{"compound": "hexagonal Ge1 Mn1 Zr1", "space_group": "P-62m", "system": "120° magnetically ordered state", "method": "LDA", "remark": "doubtful: it relaxed to a cell whose proportions differ from the given one's by over 8%", "electronic DOS in a window of about ±0.2 eV centered on the Fermi energy [states/eV per atom]": 0.596, "largest atomic spin magnetic moment [Bohr magnetons]": 0.016, "ΔE vs. the calculation with initially parallel spins [meV per Mn atom]": -0.001}
{"compound": "C54 titanium digermanide", "system": "+1% [100] uniaxial strain", "method": "HISS+SOC", "electronic DOS in a window of about ±0.2 eV centered on the Fermi energy [states/eV per atom]": 0.247, "energy relative to the unstrained structure [meV atom⁻¹]": 1.027, "tension-positive uniaxial stress [GPa]": 2.228}
{"compound": "delafossite PdCoO2", "system": "-1% [0001] uniaxial strain", "method": "r²SCAN", "electronic DOS in a window of about ±0.2 eV centered on the Fermi energy [states/eV per atom]": 0.118, "energy relative to the unstrained structure [meV atom⁻¹]": 1.683, "tension-positive uniaxial stress [GPa]": -5.268}
{"compound": "tetragonal Au4 Fe1 Ga2 Mn1", "space_group": "P4/mmm", "method": "HSE", "electronic DOS in a window of about ±0.2 eV centered on the Fermi energy [states/eV per atom]": 0.246, "spin polarisation in the vicinity of the Fermi level [%]": -18.55, "largest atomic spin magnetic moment [Bohr magnetons]": 4.401}
{"compound": "tetragonal Co3 Ti2 Y1", "space_group": "P4/mmm", "system": "in the YHf2Co3 lattice", "method": "MS2", "remark": "doubtful", "electronic DOS in a window of about ±0.2 eV centered on the Fermi energy [states/eV per atom]": 0.437}
{"compound": "tetragonal WGe2 (tungsten digermanide)", "space_group": "I4/mmm", "system": "(110) plane strained biaxially by +1.2%", "method": "MS-PBEl", "electronic DOS in a window of about ±0.2 eV centered on the Fermi energy [states/eV per atom]": 0.286, "mean carrier speed at the Fermi energy [10⁵ m/s]": 4.556}
{"compound": "Mg2Al6N", "space_group": "Fm-3m", "system": "on the lattice of Mg2Sc6N", "method": "HSE", "electronic DOS in a window of about ±0.2 eV centered on the Fermi energy [states/eV per atom]": 0.197, "Hill-averaged shear modulus GH [GPa]": 1.21, "Young's modulus (Voigt–Reuss–Hill average) [GPa]": 3.43, "C11 [GPa]": 7.16, "C12 [GPa]": 6.18, "C44 [GPa]": 2.20}
{"compound": "hexagonal Au2 Nb1", "space_group": "P6/mmm", "system": "(0001) plane strained biaxially by +3%", "method": "revTPSS", "remark": "doubtful", "electronic DOS in a window of about ±0.2 eV centered on the Fermi energy [states/eV per atom]": 0.325, "mean carrier speed at the Fermi energy [10⁵ m/s]": 5.362}
{"compound": "cubic Ni7 Re1", "space_group": "Fm-3m", "method": "GGA-PBEsol", "electronic DOS in a window of about ±0.2 eV centered on the Fermi energy [states/eV per atom]": 1.555, "spin polarisation in the vicinity of the Fermi level [%]": -23.27, "Hill-averaged shear modulus GH [GPa]": 103.6, "Young's modulus (Voigt–Reuss–Hill average) [GPa]": 273.5, "C11 [GPa]": 335.9, "C12 [GPa]": 212.9}
{"compound": "orthorhombic C4 Lu1 Mn4 Sc1", "space_group": "F222", "method": "HSE", "electronic DOS in a window of about ±0.2 eV centered on the Fermi energy [states/eV per atom]": 0.266}
{"compound": "orthorhombic C1 N2 V3 W1", "space_group": "Imm2", "system": "(010) plane strained biaxially by -2.4%", "method": "GGA-PBEsol", "electronic DOS in a window of about ±0.2 eV centered on the Fermi energy [states/eV per atom]": 0.551, "energy relative to the unstrained structure [meV atom⁻¹]": 30.47, "average in-plane normal stress (+ tensile, − compressive) [GPa]": -21.84}
{"compound": "monoclinic Ni1 Pt2 Ru1 Si4", "space_group": "Pm", "method": "LAK", "electronic DOS in a window of about ±0.2 eV centered on the Fermi energy [states/eV per atom]": 0.330}
{"compound": "monoclinic S3 Se1 Te2 Ti3", "space_group": "Cm", "system": "in the Mo3S3SeTe2 lattice", "method": "r²SCAN+D3(BJ)", "electronic DOS in a window of about ±0.2 eV centered on the Fermi energy [states/eV per atom]": 0.352}
{"compound": "orthorhombic VC (vanadium carbide)", "space_group": "Cmcm", "method": "HSE", "electronic DOS in a window of about ±0.2 eV centered on the Fermi energy [states/eV per atom]": 0.323, "mean carrier speed at the Fermi energy [10⁵ m/s]": 6.764}
{"compound": "hexagonal Au2 Ga1 Mg1", "space_group": "P6_3/mmc", "system": "(11-20) plane strained biaxially by +0.5%", "method": "WC", "electronic DOS in a window of about ±0.2 eV centered on the Fermi energy [states/eV per atom]": 0.219, "energy relative to the unstrained structure [meV atom⁻¹]": 0.385, "average in-plane normal stress (+ tensile, − compressive) [GPa]": 0.749}
{"compound": "HfFePd6", "space_group": "P4/mmm", "system": "-2.4% biaxial strain in the (001) plane, other dimensions held", "method": "r²SCAN+rVV10", "electronic DOS in a window of about ±0.2 eV centered on the Fermi energy [states/eV per atom]": 0.358, "spin polarisation in the vicinity of the Fermi level [%]": -14.87, "largest atomic spin magnetic moment [Bohr magnetons]": 3.623, "orbital part of the moment on the most strongly magnetic element [Bohr magnetons]": 0.049, "energy relative to the unstrained structure [meV atom⁻¹]": 25.25, "average in-plane normal stress (+ tensile, − compressive) [GPa]": -11.99}
{"compound": "La3HfN2", "space_group": "I4/mmm", "method": "mBEEF", "electronic DOS in a window of about ±0.2 eV centered on the Fermi energy [states/eV per atom]": 0.875}
{"compound": "tetragonal Ag1 Pt5", "space_group": "P4/mmm", "system": "(100) plane strained biaxially by +1.6%", "method": "WC", "electronic DOS in a window of about ±0.2 eV centered on the Fermi energy [states/eV per atom]": 1.468}
{"compound": "B2 lead selenide", "method": "r²SCAN", "electronic DOS in a window of about ±0.2 eV centered on the Fermi energy [states/eV per atom]": 0.365, "mean carrier speed at the Fermi energy [10⁵ m/s]": 4.218}
{"compound": "Ta5WCo4", "space_group": "P4/mmm", "method": "r²SCAN", "remark": "doubtful: a missing or small moment may come from starting with too little spin, or none", "electronic DOS in a window of about ±0.2 eV centered on the Fermi energy [states/eV per atom]": 1.059}
{"compound": "orthorhombic Al1 In3 Sr4", "space_group": "Pmm2", "system": "sheared by +1.2% between the [100] and [001] axes", "method": "LDA", "electronic DOS in a window of about ±0.2 eV centered on the Fermi energy [states/eV per atom]": 0.539, "energy relative to the unstrained structure [meV atom⁻¹]": 0.134, "τ_shear [GPa]": 0.101}
{"compound": "rhombohedral Al1 Ga1", "space_group": "R-3m", "system": "(0001) plane strained biaxially by -1.5%", "method": "HSE", "electronic DOS in a window of about ±0.2 eV centered on the Fermi energy [states/eV per atom]": 0.335, "mean carrier speed at the Fermi energy [10⁵ m/s]": 16.03}
{"compound": "YLu2Au3", "space_group": "P4/mmm", "system": "on the lattice of YSc2Au3", "method": "OFR2", "electronic DOS in a window of about ±0.2 eV centered on the Fermi energy [states/eV per atom]": 0.486}
{"compound": "orthorhombic Cu2 Ga1 Y2", "space_group": "Cmmm", "method": "WC", "electronic DOS in a window of about ±0.2 eV centered on the Fermi energy [states/eV per atom]": 0.706}